Calculated properties

We ran rev-vdW-DF2 on MoOCl* → MoCl* + O* on Mo(110) and found that its Mo-O distance in the transition state (breaking bond) is 2.83 Å, its magnitude of the transition state's imaginary frequency (rigid slab) is 66 cm-1, its net Bader charge on the adsorbate in the transition state is -1.34 e and its zero-point correction to the forward barrier is -0.02 eV.

We ran rev-vdW-DF2 on the decomposition of adsorbed MoO(OH)Cl to adsorbed MoOCl and OH over the Mo/N-terminated (001) surface of β-Mo₂N and found that its Mo-O distance in the transition state (breaking bond) is 3.04 Å, its magnitude of the transition state's imaginary frequency (rigid slab) is 100 cm-1, its net Bader charge on the adsorbate in the transition state is -1.25 e and its zero-point correction to the forward barrier is -0.03 eV.